DFT results

| crystal | space group | system | functional | remark | result |
|---|---|---|---|---|---|
| PdTa2S3Se3 | Cm | - | DFT-LDA | - | density of states within about 0.2 eV of the Fermi level 0.148 states/eV per atom |
| rhombohedral Sb(0001) surface | - | d_slab = 14.7 Å | DFT-LDA | - | density of states within about 0.2 eV of the Fermi level 0.119 states/eV per atom |
| YbSi(001) surface | Cmcm | d_slab = 9.6 Å | r2SCAN+rVV10 | - | density of states within about 0.2 eV of the Fermi level 0.242 states/eV per atom |
| hcp Ni(0001) surface | P6_3/mmc | d_slab = 18.4 Å | revPBE | - | density of states within about 0.2 eV of the Fermi level 2.052 states/eV per atom; spin polarisation near the Fermi level -83.67 %; largest spin moment on one atom 0.726 μB |
| NbWCr2N2(110) surface | P4mm | d_slab = 6.4 Å | DFT (PBE) | doubtful | density of states within about 0.2 eV of the Fermi level 0.730 states/eV per atom |
| Al2PAs | R-3m | (11-20) surface, 16.4 Å film | r2SCAN meta-GGA | - | density of states within about 0.2 eV of the Fermi level 0.300 states/eV per atom |
| NiSi2 | Fm-3m | (110) surface, 9.6 Å film | revPBE | - | density of states within about 0.2 eV of the Fermi level 0.328 states/eV per atom |
| Pt2Si3(0001) surface | P6_3/mmc | d_slab = 18.0 Å | DFT (PBE) | - | density of states within about 0.2 eV of the Fermi level 0.315 states/eV per atom |